Simulation summary

Compound, Space group, System, Method, Remark, Electron affinity χ [eV], experiment
rutile (TiO₂), -, "(100) facet, 11.5 Å film", PBE, -, 5.48, "TiO2 (rutile, P42/mnm): electron affinity = 3.9 eV (approximate)"
GeSb₂STe₃, R3m, "sheet, 1 layer", rev-vdW-DF2, doubtful, 5.15, -
Zn₂BeSSe₂, P3m1, "(11-20) facet, 3.8 Å film", r2SCAN+D4, -, 2.81, -
beta-Si₃N₄, -, "(0001) facet, 5.8 Å film", r2SCAN+D3(BJ), -, 3.57, Si3N4 (amorphous): electron affinity = 2.1 eV
Ba₂S₃, I4₁md, "(110) facet, 6.5 Å film", HSE06, -, 1.88, -
AlGa₂NP₂, Cm, "(010) facet, 5.5 Å film", PBE0@PBE, -, 4.03, -
SnSeS, P1, "sheet, 2 layers", HSE06@PBE, doubtful, 5.13, -
α-Bi₂Mg₃, -, "(11-20) facet, 9.3 Å film", PBE, -, 3.79, -
3R-WS2, R3m, "sheet, 1 layer", HSE06@PBE, -, 3.45, -
LuNaS₂, R-3m, "(11-20) facet, 5.7 Å film", HSE06, -, 2.34, -
BP, P6₃/mmc, "sheet, 3 layers", PBEsol, -, 5.08, -
BaBiO2Cl, Cmcm, "(100) surface, 5.8 Å film", r2SCAN+D3(BJ), -, 3.33, -